First-principles data

O vacancy with added NH near the a-HfO₂/a-InGa₃Zn₂O₈ interface, 0.2 Å into the amorphous HfO2 from interface 1; DFT (r2SCAN) (remark: one site in one model; a metastable level in HSE06; the glass itself may hold the carrier; the same calculation in HSE06 missed its lab check); (+1/0) charge transition level above the VBM of amorphous InGa₃Zn₂O₈ 0.97 eV
O vacancy near the amorphous Al₂O₃/amorphous InGa₃Zn₂O₈ interface, 4.0 Å into the amorphous Al2O3 from interface 2, at a site bonded to 3 Al; DFT (r2SCAN) (remark: one site in one model; one charge is only metastable; the defect moves or rebonds away from this site; a lower structure may be missing; the same calculation in HSE06 missed its lab check); (+2/+1) charge transition level above the VBM of amorphous InGa₃Zn₂O₈ 4.67 eV; (+2/0) charge transition level above the VBM of amorphous InGa₃Zn₂O₈ 3.35 eV